Calculated properties

We ran transition-state theory on r2SCAN+rVV10 on the etch step (*NH)(*O)2SiF + H2O(g) → (*NH)(*O)SiF(OH) + *OH (H2O breaking the Si-O back bond; NH in place of one of the site's O neighbours) on (101) surface of α-cristobalite SiO₂ with a single-silanol density of 4.9 nm⁻² (1.63 nm² cell) (remark: this method missed its lab check on barriers; a higher saddle may lie on the way) and found that its log10 of the reaction rate per free site in s⁻¹ from the gas phase at 1 Torr and 250 °C is -8.5, its log10 of the reaction rate per free site in s⁻¹ from the gas phase at 1 Torr and 600 °C is -4.4, its log10 of the rate constant in s⁻¹ for reaction from the adsorbed state at 25 °C is -16.5, its log10 of the rate constant in s⁻¹ for reaction from the adsorbed state at 250 °C is -4.4 and its log10 of the rate constant in s⁻¹ for reaction from the adsorbed state at 600 °C is 2.0.

We ran detailed balance with unit sticking on RPBE//rev-vdW-DF2 on Mo(110) with adsorbed AlF₃ (remark: the same calculation in rev-vdW-DF2 missed its lab check on binding energies) and found that its desorption rate constant at 200 °C, log10(k/s⁻¹) is 3.3, its desorption rate constant at 300 °C, log10(k/s⁻¹) is 5.5 and its desorption rate constant at 400 °C, log10(k/s⁻¹) is 7.0.

We ran HSE06 on N-decorated O vacancy near the interface of amorphous HfO₂ on amorphous In₃GaZn₂O₈ (2.9 Å into the amorphous In3GaZn2O8 from interface 1) (remark: one site in one model; this method missed its lab check) and found that its isotropic 14N hyperfine parameter at the most spin-polarized atom in charge state +3 is 22.5 MHz.

When an ordered monolayer of the thiol C11H24OS (R-SH → RS* + ½ H2, R = 11-hydroxyundecyl) on pristine TiN(100) (3.2 molecules per nm², 2 per cell) is calculated with rev-vdW-DF2 (remark: this kind of calculation missed its lab check; such changes were mostly too negative), the ΔΦ is 1.00 eV.

We ran DD-PBE0 on HSE06 geometries on Zn_Si–Al_Si in silicon (charge 0, spin 1/2, about Cs symmetry, nucleus: Zn with 3 Si at 2.32 to 2.39 Å and 1 Al at 2.88 Å, part of the defect, 2.39 Å from the atom with the most spin) (remark: the cell is far too small for this state) and found that its zinc-67 nuclear quadrupole coupling constant (NQCC) is 57.2 MHz and its Voronoi spin population of the atom is 0.072 electrons.

When cluster of 3 Cu atoms on Ir(111) (lowest flat-lying form) is calculated with r2SCAN+rVV10, the shortest Cu-Cu internuclear distance in the cluster is 2.52 Å, the shortest bond length to surface Ir is 2.50 Å, the Q_Bader of the cluster is 0.61 e, the m_s of the cluster (Hirshfeld, net) is 0.0 μ_B and the energy to detach the cluster from the support with its shape held frozen (positive if bound) is 7.99 eV.

We ran HSE06 on r2SCAN geometries on an O atom (bonded to 3 Ga at 1.83 to 2.01 Å) in amorphous Ga2O3 (defect-free, quenched sample 2) (remark: such values missed their lab check; a learned potential made the glass) and found that its ¹⁷O NMR quadrupolar coupling parameter C_Q is 5.53 MHz.

We ran ωB97M-V//ωB97X-D3(BJ) on the gas-phase dissociation InF3(thf)⁺ (rearranged) → InF3⁺ + THF (thf: tetrahydrofuran) (remark: not checked against measurements) and found that its energy change on dissociation at 0 K is 4.63 eV.